Crystal	Symmetry	Theory	Result
Ho4N2S3	C2/m, monoclinic	DFT (r2SCAN)	conduction-band density-of-states effective mass 2.1 m₀; effective density of states in the conduction band at 300 K 7.6e+19 per cm³; energy separation to the next conduction band 1.11 eV; effective hole mass 0.73 m₀; DOS effective mass m*_DOS (holes) 1.0 m₀; Nv at 300 K 2.7e+19 per cm³
CaF7Nb	P21/m, monoclinic	DFT (r2SCAN)	electron effective mass at 4° from the normal to the ab plane 9.3 m₀; me* at 4° from a 22 m₀; electron mass parallel to the b-axis 27 m₀
Ca7Rh20B14	Fmmm	DFT (r2SCAN)	reflectivity at 450 nm 41 %; reflectivity at 550 nm 48 %; reflectivity at 633 nm 50 %; reflectivity at 650 nm 50 %
NaCmMo2O8	I-4	DFT (r2SCAN)	in-plane (ab) hole effective mass 12 m₀; hole effective mass along the c axis 43 m₀